Calculations on the third intermediate in the aqueous cleavage of the Si-N bond of Si(NH2)2(OH)-N(SiH3)2 (a cluster model of silicon nitride) by H3PO4 with H3O⁺ (3 further explicit waters, etchant at 1 mol/L, its parts already together, associative path; at this point: adduct) with ωB97M-V/SMD//B3LYP-D4 yield a Si–N(leaving group) Wiberg bond index of 0.62, a net atomic charge of the silicon centre from intrinsic atomic orbitals of 1.74 e and an IAO partial charge of the leaving nitrogen atom of -1.32 e.
With ωB97M-V/SMD//B3LYP-D4, we obtain for the first transition state in the aqueous cleavage of the Si-N bond of Si(NH2)3-NH2 (a cluster model of silicon nitride) by water (4 further explicit waters, in pure water, associative path; at this point: Si-O forms) a Si–N(leaving group) Wiberg bond index of 0.80, a net atomic charge of the silicon centre from intrinsic atomic orbitals of 1.74 e, an IAO partial charge of the leaving nitrogen atom of -1.01 e and a Si-O Wiberg bond order (forming bond) of 0.14.
With ωB97M-V/SMD//B3LYP-D4, we obtain for the intermediate in the aqueous cleavage of the Si-N bond of Si(CH3)3-NHSiH3 (a cluster model of SiCN) by F⁻ with NH4⁺ (3 further explicit waters, etchant at 1 mol/L, its parts already together, associative path; at this point: adduct) a Si–N(leaving group) Wiberg bond index of 0.37, a net atomic charge of the silicon centre from intrinsic atomic orbitals of 1.50 e, an IAO partial charge of the leaving nitrogen atom of -0.95 e and a Si–F Wiberg index for the newly created bond of 0.35.
With ωB97M-V/SMD//B3LYP-D4, we obtain for the first saddle point along the path for aqueous-phase Si–N cleavage by HF$_2$⁻ in a Si(NH$_2$)$_2$(OH)–NHSiH$_3$ cluster representing silicon nitride (4 further explicit waters, etchant at 1 mol/L, associative path; at this point: Si-F forms) a Si–N(leaving group) Wiberg bond index of 0.81, a net atomic charge of the silicon centre from intrinsic atomic orbitals of 1.81 e, an IAO partial charge of the leaving nitrogen atom of -1.18 e and a Si-F Wiberg bond order (forming bond) of 0.15.
Calculations on the fourth intermediate in the aqueous cleavage of the Si-N bond of Si(NH2)F2-NHSiH3 (a cluster model of silicon nitride) by HF with H3PO4 (3 further explicit waters, etchant at 1 mol/L, its parts already together, associative path; at this point: adduct) with ωB97M-V/SMD//B3LYP-D4 yield a Si–N(leaving group) Wiberg bond index of 0.59, a net atomic charge of the silicon centre from intrinsic atomic orbitals of 2.01 e and an IAO partial charge of the leaving nitrogen atom of -0.98 e.
With ωB97M-V/SMD//B3LYP-D4, we obtain for the first intermediate in the aqueous cleavage of the Si-N bond of Si(NHSiH3)(NH2)2-NH2 (a cluster model of silicon nitride) by two HF (3 further explicit waters, etchant at 1 mol/L, its parts already together, associative path; at this point: adduct) a Si–N(leaving group) Wiberg bond index of 0.42, a net atomic charge of the silicon centre from intrinsic atomic orbitals of 1.77 e, an IAO partial charge of the leaving nitrogen atom of -0.78 e and a Si–F Wiberg index for the newly created bond of 0.47.
With ωB97M-V/SMD//B3LYP-D4, we obtain for the intermediate of the OH⁻ anion breaking the Si-N linkage in the SiN_x cluster model SiF$_3$-N(SiH$_3$)$_2$ in aqueous solution (1 further explicit water, etchant at 1 mol/L, associative path; at this point: adduct) a Si–N(leaving group) Wiberg bond index of 0.71, a net atomic charge of the silicon centre from intrinsic atomic orbitals of 1.95 e, an IAO partial charge of the leaving nitrogen atom of -1.33 e and a Si–O Wiberg index for the newly created bond of 0.68.
Calculations on the second saddle point for aqueous scission of the Si-N bond in Si(OH)3-NHSi(OH)3 by HF2⁻ in the presence of NH4⁺ (silicon nitride cluster model) (3 further explicit waters, etchant at 1 mol/L, its parts already together, associative path; at this point: H transfer) with ωB97M-V/SMD//B3LYP-D4 yield a Si–N(leaving group) Wiberg bond index of 0.60, a net atomic charge of the silicon centre from intrinsic atomic orbitals of 1.87 e and an IAO partial charge of the leaving nitrogen atom of -1.12 e.
With ωB97M-V/SMD//B3LYP-D4, we obtain for the intermediate in the aqueous cleavage of the Si-N bond of Si(NHSiH3)2(NH2)-NH2 (a cluster model of silicon nitride) by H3PO4 with H3O⁺ (3 further explicit waters, etchant at 1 mol/L, its parts already together, associative path; at this point: adduct) a Si–N(leaving group) Wiberg bond index of 0.43, a net atomic charge of the silicon centre from intrinsic atomic orbitals of 1.74 e, an IAO partial charge of the leaving nitrogen atom of -0.77 e and a Si–O Wiberg index for the newly created bond of 0.50.
With ωB97M-V/SMD//B3LYP-D4, we obtain for the second transition state in the aqueous cleavage of the Si-N bond of Si(OPO(OH)2)(OH)2-NHSiH3 (a cluster model of nitride in phosphoric acid) by two HF (3 further explicit waters, etchant at 1 mol/L, its parts already together, associative path; at this point: H transfer) a Si–N(leaving group) Wiberg bond index of 0.63, a net atomic charge of the silicon centre from intrinsic atomic orbitals of 1.88 e and an IAO partial charge of the leaving nitrogen atom of -1.09 e.
With ωB97M-V/SMD//B3LYP-D4, we obtain for the second transition state of the Si-N bond-breaking wet-etch reaction between aqueous H$_3$PO$_4$ and SiF$_3$-NHSiH$_3$ (SiN_x cluster model) (no further explicit waters, etchant at 1 mol/L, associative path; at this point: H transfer) a Si–N(leaving group) Wiberg bond index of 0.66, a net atomic charge of the silicon centre from intrinsic atomic orbitals of 2.00 e and an IAO partial charge of the leaving nitrogen atom of -1.12 e.
With ωB97M-V/SMD//B3LYP-D4, we obtain for the second intermediate in the aqueous cleavage of the Si-N bond of Si(NH2)2-NH in the ring Si(NH2)2NH(SiH2NH)3 (a cluster model of silicon nitride) by F⁻ (3 further explicit waters, etchant at 1 mol/L, associative path; at this point: adduct) a Si–N(leaving group) Wiberg bond index of 0.71, a net atomic charge of the silicon centre from intrinsic atomic orbitals of 1.75 e, an IAO partial charge of the leaving nitrogen atom of -1.18 e and a Si–F Wiberg index for the newly created bond of 0.47.
Calculations on the seventh transition state in the aqueous cleavage of the Si-N bond of Si(OSiH3)(NH2)2-NHSiH3 (a cluster model of silicon oxynitride) by H3PO4 with H3O⁺ (3 further explicit waters, etchant at 1 mol/L, its parts already together, associative path; at this point: Si-N breaks) with ωB97M-V/SMD//B3LYP-D4 yield a Si–N(leaving group) Wiberg bond index of 0.09, a net atomic charge of the silicon centre from intrinsic atomic orbitals of 1.83 e and an IAO partial charge of the leaving nitrogen atom of -1.01 e.
With ωB97M-V/SMD//B3LYP-D4, we obtain for the second transition state in the aqueous cleavage of the Si-N bond of Si(OSi(OH)3)(OH)2-NHSiH3 (a cluster model of nitride with silica on it) by HO2⁻ (keeping its O-O bond) (3 further explicit waters, etchant at 1 mol/L, associative path; at this point: H transfer) a Si–N(leaving group) Wiberg bond index of 0.51, a net atomic charge of the silicon centre from intrinsic atomic orbitals of 1.82 e and an IAO partial charge of the leaving nitrogen atom of -1.08 e.
Calculations on the first transition state in the aqueous cleavage of the Si-N bond of Si(NH2)2(OH)-NH2 (a cluster model of silicon nitride) by HO2⁻ (keeping its O-O bond) (3 further explicit waters, etchant at 1 mol/L, associative path; at this point: Si-O forms) with ωB97M-V/SMD//B3LYP-D4 yield a Si–N(leaving group) Wiberg bond index of 0.75, a net atomic charge of the silicon centre from intrinsic atomic orbitals of 1.76 e, an IAO partial charge of the leaving nitrogen atom of -1.02 e and a Si-O Wiberg bond order (forming bond) of 0.18.
Calculations on transition state 2 for aqueous-phase rupture of the Si–N bond by H₂O in a Si(NH$_2$)$_3$-N(CH$_3$)SiH$_3$ cluster representing SiCN (3 further explicit waters, in pure water, associative path; at this point: H transfer) with ωB97M-V/SMD//B3LYP-D4 yield a Si–N(leaving group) Wiberg bond index of 0.69 and an IAO partial charge of the leaving nitrogen atom of -1.02 e.